Computed values

formula; symmetry; method; remark; result; experimental value
HfTa2W3C6; P4/mmm; optPBE-vdW; -; N(E) within ~0.4 eV of EF 0.409 states/eV per atom; -
rhombohedral Cu2MgSe2; R-3m, rhombohedral; DFT (PBEsol); without LO-TO splitting; maximum zone-center phonon frequency (no LO-TO splitting) 310 cm⁻¹; -
tetragonal CuIrCa2C; P4/mmm, tetragonal; HSEsol; -; calculated band gap 0.0 eV; -
rhombohedral PtRbF6; R-3m, rhombohedral; SevenNet-l3i5 (machine-learned potential); -; bulk modulus B0 14 GPa; -
ZrAgZn2; Fm-3m; HSE06 hybrid DFT; -; bulk modulus B0 105 GPa; -
cubic ZnPbRb2F6; Fm-3m, cubic; r2SCAN meta-GGA; -; "min. optical phonon freq. at Γ (imag. as negative) -50.20 cm⁻¹; mean clamped-ion dielectric constant 2.533; polarization-averaged long-wavelength refractive index 1.592; birefringence (ne − no) 0.000"; -
orthorhombic AlInN2; Pmm2, orthorhombic; HSE06 hybrid DFT; -; calculated band gap 2.0 eV; Al0.5In0.5N (alloy, wurtzite, P63mc): optical gap = 2.56 eV (film, sputtered on sapphire, degenerate n-type 10^20-10^21 cm-3, Burstein-Moss shifted)
rhombohedral BeK2Rb2As2; R-3m, rhombohedral; PET-MAD-S 1.6 (machine-learned potential); -; "modulus of rigidity (Hill average) 6.04 GPa; Young's modulus (Voigt–Reuss–Hill average) 16.19 GPa; elastic stiffness constant C11 30.30 GPa; elastic stiffness constant C12 11.83 GPa; elastic stiffness constant C13 9.12 GPa; elastic stiffness constant C33 31.86 GPa"; -